Crystal  System  Method  Remark  Overall activation barrier including product desorption (maximum energy increase from any state to a subsequent one) [eV]
Pt(111) with 0.9 Br per nm² on its terrace  etch step *Pt + *Br → PtBr(g) (the Pt is an adatom, and takes Br from the terrace), 1.07 nm² cell  rev-vdW-DF2//r2SCAN+rVV10  not checked against measurements; another form of the site takes a further ligand with no barrier; its electronic state is in doubt; the open-shell product is less sure; the saddle may be that of another motion  4.27